1. one Re atom on free-standing pristine monolayer 1H-TaS2: rev-vdW-DF2 (remark: the same calculation in r2SCAN+rVV10 missed its lab check) adsorption energy at the most stable site relative to bulk Re, negative if more stable than the bulk 1.85 eV, transition-state energy for passing through the sheet, relative to bulk Re 4.64 eV
2. one Re atom on free-standing pristine monolayer InSe: r2SCAN+rVV10 (remark: this method missed its lab check) adsorption energy at the most stable site relative to bulk Re, negative if more stable than the bulk 4.23 eV
3. Re single atom + 2 V_S2 (adjacent columns) in free-standing 1H-MoS$_{2}$ monolayer: r2SCAN+rVV10 (remark: this method missed its lab check) adsorption energy at the most stable site relative to bulk Re, negative if more stable than the bulk 2.05 eV, transition-state energy for passing through the sheet, relative to bulk Re 4.00 eV, ΔE at the most stable site, relative to an adatom on the defect-free sheet -4.22 eV, energy at the through-sheet saddle point with respect to an adatom on the defect-free sheet -2.27 eV
4. single Re adatom on suspended graphene containing a triple vacancy: r2SCAN+rVV10 (remark: this method missed its lab check) adsorption energy at the most stable site relative to bulk Re, negative if more stable than the bulk -1.49 eV, transition-state energy for passing through the sheet, relative to bulk Re -1.23 eV, ΔE at the most stable site, relative to an adatom on the defect-free sheet -9.29 eV, energy at the through-sheet saddle point with respect to an adatom on the defect-free sheet -9.03 eV
5. one Re atom on free-standing pristine monolayer 1H-NbS2: rev-vdW-DF2 (remark: the same calculation in r2SCAN+rVV10 missed its lab check) adsorption energy at the most stable site relative to bulk Re, negative if more stable than the bulk 1.37 eV, transition-state energy for passing through the sheet, relative to bulk Re 3.97 eV
6. one Re atom on free-standing monolayer h-BN with a six-atom hole (one ring): r2SCAN+rVV10 (remark: this method missed its lab check) adsorption energy at the most stable site relative to bulk Re, negative if more stable than the bulk 1.47 eV, ΔE at the most stable site, relative to an adatom on the defect-free sheet -6.26 eV
7. lone Re atom on a substrate-free pristine 1H-WSe$_{2}$ single layer: r2SCAN+rVV10 (remark: this method missed its lab check; a lower state that displaces an atom of the sheet isn't counted) adsorption energy at the most stable site relative to bulk Re, negative if more stable than the bulk 5.98 eV